| crystal | space group | functional | quadrupole coupling size (Cu) [MHz] | highest NQR line (Cu) [MHz] | field gradient Vzz (Al) [×10²¹ V/m²] | field gradient's asymmetry (Al) | quadrupole coupling size (Al) [MHz] | highest NQR line (Al) [MHz] |
|---|---|---|---|---|---|---|---|---|
| CaCu₂Al₂ | #139 | r²SCAN | 3.80 | 1.90 | -0.35 | 0.00 | 1.24 | 0.371 |